{"compound": "AuRbO", "space_group": "I4/mmm, tetragonal", "method": "HSE06", "calculated VBM–CBM gap [eV]": 2.73}
{"compound": "Au3Cs3Sb2", "space_group": "Cmce, orthorhombic", "method": "HSE06 with spin-orbit coupling", "calculated VBM–CBM gap [eV]": 1.67}
{"compound": "Cu2SiS3", "space_group": "Cmc2_1, orthorhombic", "method": "r²SCANh", "calculated VBM–CBM gap [eV]": 2.28, "experiment": "Cu2SiS3 (phase not stated): band gap = 2.56 eV"}
{"compound": "nickel oxalate", "space_group": "P2_1/c, monoclinic", "method": "r²SCAN+U", "calculated VBM–CBM gap [eV]": 3.81}
{"compound": "Li7Zr2N5", "space_group": "R3m", "method": "r2SCAN", "calculated VBM–CBM gap [eV]": 1.23}
{"compound": "Hg4OF2", "space_group": "Cc, monoclinic", "method": "HSE06", "calculated VBM–CBM gap [eV]": 1.97}
{"compound": "BaSmIr", "space_group": "Pbcm", "method": "r2SCAN", "remark": "4f levels left out", "calculated VBM–CBM gap [eV]": 0.00}
{"compound": "CrBeCl4", "space_group": "P4_2/mcm, tetragonal", "method": "r²SCAN+rVV10", "calculated VBM–CBM gap [eV]": 2.29}